DFT results

- PtSnO4 (space group I4/m): r2SCAN volume per atom 21.9 Å³/atom
- KVCl6 (space group R-3): r2SCAN+rVV10 maximum acousto-optic figure of merit M2 for longitudinal waves 509.64 10⁻¹⁵ s³/kg, maximum Brillouin figure of merit n⁷p²/(ρv) 7015 10⁻⁹ m² s/kg, dn_avg/dP 128.42 10⁻³ per GPa, maximum stress-optic constant C 150.08 per TPa
- CaDy16HfSe8S19 (space group Cm), gap: G0W0, wavelength: 589, thickness: 500: r2SCAN (remark: 4f levels left out) calculated Kane energy EP of the lowest direct interband transition 0.00 eV
- NiPd3O8 (space group P-3m1): HSE06 calculated electronic band gap 2.54 eV
- BaIn2Se2 (space group R-3m): rev-vdW-DF2 calculated electronic band gap 0.93 eV
- GdIr3O6 (space group C2/m): r2SCAN (remark: the magnetic order is undecided) largest atomic magnetic moment 6.86 Bohr magnetons, saturation magnetisation μ_0M_s 0.63 T, FM stabilisation energy against the most favourable competing order 0.0 meV per magnetic atom
- TiSnF6 (space group P1): r2SCAN max. k_t² 23.6 %, d33,max 54.7 pC/N, maximum longitudinal piezoelectric stress coefficient 1.23 C m⁻², maximum e31,f 0.79 C m⁻², maximum longitudinal piezoelectric voltage coefficient 275.8 mV m/N, max. harvester FoM e31,f²/ε 2.5 GPa
- Cu6BeSe2 (space group P-4m2): PBEsol volume per atom 13.9 Å³/atom
- CaLaAgSeS2 (space group Pnma), gap: HSE06, wavelength: 248, period: 100, width: 27, height: 150: r2SCAN with the gap of HSE06, with independent particles index of refraction of the film at 248 nm 2.80, film k at 248 nm 1.55
- HfNbBi2 (space group Pmma), NM calculation: r2SCAN+D4 density ρ 10.95 g/cm3, density of states at the Fermi level 0.351 per eV per atom
- Ti3NbMo2C6 (space group C2/m): anisotropic Eliashberg theory in r2SCAN Tc within anisotropic Migdal-Eliashberg theory at the r2SCAN level 13.6 K
- CuNb3O8 (space group P-1): r2SCAN bulk elastic modulus 153 GPa